Simulation summary

Q: What does r2SCAN+rVV10 give for tetragonal ZrO2:Ca,W (P42/nmc, 6.25% Ca and 6.25% W relative to all cations) (zero external stress, random alloy modelled by one Zr28Ca2W2O64 SQS)?
A: The average QTAIM atomic charge of W is 3.13 e.